crystal	space group	system	method	electron affinity [eV]
CaScO(AsO4)	C2/c	(11-2) surface, ending in O over O and O, from the bulk band edges	r²SCAN	4.17
palladium zirconium fluoride PdZrF6	R-3, no. 148	(0001)-oriented surface, top layer a half-occupied layer of Pd, then 3 F, from the bulk band edges	r²SCAN	5.68
Si2TeSe3	Cm, no. 8	(40-1)-oriented surface, top layer Se, then Se, from the bulk band edges	HSE	4.09
AgGaTeSe	Cc, no. 9	(11-1)-oriented surface, top layer Te, then Ga, from the bulk band edges	HSE	4.26
Na3GaB4O9	P2_1/m, no. 11	(120)-oriented surface, top layer O, then O, Na and B, from the bulk band edges	HSE	1.45
IrP3O9	P-1	(001) surface, ending in half a plane of Ir over O, from the bulk band edges	HSE	2.69
orthorhombic SrSnO3	Pnma	(001) surface, ending in 2 O over O, from the bulk band edges	HSE	3.86
Ca2V2O7(O2)	C2/c, no. 15	(11-1)-oriented surface, top layer Ca, then 2 O, from the bulk band edges	HSE	2.61